We ran r²SCAN shifted to the HSE06 gap on cubic Sm$_{2}$O$_{3}$ (Ia$\bar{3}$) and found that its direct optical absorption onset E$_{onset}$ at 10 μm⁻¹ is 5.93 eV, its α$_{direct}$ at λ = 589 nm is 0.00 per μm and its limiting efficiency of a 0.5-micrometre-thick solar cell based on the direct absorption spectrum is 0.0 %. When triclinic Rb$_{2}$IBr$_{8}$ (P$\bar{1}$) is calculated with r²SCAN+rVV10 shifted to the HSE06 gap, the direct optical absorption onset E$_{onset}$ at 10 μm⁻¹ is 0.77 eV and the limiting efficiency of a 0.5-micrometre-thick solar cell based on the direct absorption spectrum is 22.8 %. When cubic EuCrF$_{6}$ (Fm$\bar{3}$m) is calculated with r²SCAN+U shifted to the HSE06 gap, the direct optical absorption onset E$_{onset}$ at 10 μm⁻¹ is 3.14 eV, the α$_{direct}$ at λ = 589 nm is 0.00 per μm and the limiting efficiency of a 0.5-micrometre-thick solar cell based on the direct absorption spectrum is 2.4 %. We ran r²SCAN shifted to the HSE06 gap on aluminate sodalite Ca$_{4}$Al$_{6}$O$_{12}$S and found that its direct optical absorption onset E$_{onset}$ at 10 μm⁻¹ is 6.35 eV, its α$_{direct}$ at λ = 589 nm is 0.00 per μm and its limiting efficiency of a 0.5-micrometre-thick solar cell based on the direct absorption spectrum is 0.0 %. When cubic (NH$_{4}$)$_{2}$S (Fm$\bar{3}$m) is calculated with r²SCAN+rVV10 shifted to the HSE06 gap, the direct optical absorption onset E$_{onset}$ at 10 μm⁻¹ is 5.37 eV, the α$_{direct}$ at λ = 589 nm is 0.00 per μm and the limiting efficiency of a 0.5-micrometre-thick solar cell based on the direct absorption spectrum is 0.0 %. We ran r²SCAN shifted to the HSE06 gap on cubic NaTl$_{2}$InF$_{6}$ (Fm$\bar{3}$m) and found that its direct optical absorption onset E$_{onset}$ at 10 μm⁻¹ is 5.58 eV, its α$_{direct}$ at λ = 589 nm is 0.00 per μm and its limiting efficiency of a 0.5-micrometre-thick solar cell based on the direct absorption spectrum is 0.0 %. We ran r²SCAN+rVV10 shifted to the HSE06 gap on cubic HeAs$_{2}$O$_{3}$ (Fd$\bar{3}$m) and found that its direct optical absorption onset E$_{onset}$ at 10 μm⁻¹ is 5.70 eV, its α$_{direct}$ at λ = 589 nm is 0.00 per μm and its limiting efficiency of a 0.5-micrometre-thick solar cell based on the direct absorption spectrum is 0.0 %. We ran r²SCAN+rVV10 shifted to the HSE06 gap on elpasolite Cs2NaSbCl6 and found that its direct optical absorption onset E$_{onset}$ at 10 μm⁻¹ is 4.17 eV, its α$_{direct}$ at λ = 589 nm is 0.00 per μm and its limiting efficiency of a 0.5-micrometre-thick solar cell based on the direct absorption spectrum is 0.0 %. We ran r²SCAN shifted to the HSE06 gap on cubic Gd$_{2}$Sn$_{2}$O$_{7}$ (Fd$\bar{3}$m) and found that its direct optical absorption onset E$_{onset}$ at 10 μm⁻¹ is 5.60 eV, its α$_{direct}$ at λ = 589 nm is 0.00 per μm and its limiting efficiency of a 0.5-micrometre-thick solar cell based on the direct absorption spectrum is 0.0 %. We ran r²SCAN shifted to the HSE06 gap on cubic Rb$_{3}$CrH$_{6}$ (Fm$\bar{3}$m) and found that its direct optical absorption onset E$_{onset}$ at 10 μm⁻¹ is 6.00 eV, its α$_{direct}$ at λ = 589 nm is 0.00 per μm and its limiting efficiency of a 0.5-micrometre-thick solar cell based on the direct absorption spectrum is 0.0 %. We ran r²SCAN shifted to the HSE06 gap + spin-orbit coupling on trigonal Pa(SO$_{4}$)$_{2}$I (P$\bar{3}$m1) and found that its direct optical absorption onset E$_{onset}$ at 10 μm⁻¹ is 1.62 eV and its limiting efficiency of a 0.5-micrometre-thick solar cell based on the direct absorption spectrum is 31.6 %. We ran r²SCAN shifted to the HSE06 gap on cubic Ra$_{2}$GdSbO$_{6}$ (Fm$\bar{3}$m) and found that its direct optical absorption onset E$_{onset}$ at 10 μm⁻¹ is 6.12 eV, its α$_{direct}$ at λ = 589 nm is 0.00 per μm and its limiting efficiency of a 0.5-micrometre-thick solar cell based on the direct absorption spectrum is 0.0 %. When Fr2NaLaBr6 (Fm-3m) is calculated with r²SCAN+rVV10 shifted to the HSE06 gap, the direct optical absorption onset E$_{onset}$ at 10 μm⁻¹ is 5.65 eV, the α$_{direct}$ at λ = 589 nm is 0.00 per μm and the limiting efficiency of a 0.5-micrometre-thick solar cell based on the direct absorption spectrum is 0.0 %. We ran r²SCAN+rVV10 shifted to the HSE06 gap on tetragonal Cs$_{2}$CuBrCl$_{6}$ (I4/mmm) and found that its direct optical absorption onset E$_{onset}$ at 10 μm⁻¹ is 1.41 eV and its limiting efficiency of a 0.5-micrometre-thick solar cell based on the direct absorption spectrum is 33.2 %. We ran r²SCAN shifted to the HSE06 gap on inverse perovskite LiBaH$_{3}$ and found that its direct optical absorption onset E$_{onset}$ at 10 μm⁻¹ is 4.55 eV, its α$_{direct}$ at λ = 589 nm is 0.00 per μm and its limiting efficiency of a 0.5-micrometre-thick solar cell based on the direct absorption spectrum is 0.5 %. We ran r²SCAN+rVV10 shifted to the HSE06 gap on monoclinic RbNpCl$_{4}$ (C2/c) and found that its direct optical absorption onset E$_{onset}$ at 10 μm⁻¹ is 1.56 eV and its limiting efficiency of a 0.5-micrometre-thick solar cell based on the direct absorption spectrum is 26.9 %.